formula	system	method	remark	base-10 logarithm of the per-site reverse rate constant in s⁻¹ at 300 °C and unit coverages
MoI2* → MoI* + I* on Mo(110) already carrying 10.7 × 10¹⁴ N adatoms/cm²	cell cross-section 1.12 nm^2	harmonic transition-state theory on r²SCAN+rVV10//rev-vdW-DF2	the same calculation in rev-vdW-DF2 missed its lab check on clean surfaces' barriers; the layer rearranges into a lower form than its reference; the surface itself rearranges; the layer has a lower arrangement that the search missed; the barrier may be too high, as the path starts above the reactants' lowest state; the layer rearranges into a higher form than its reference, and a lower one may exist	-0.5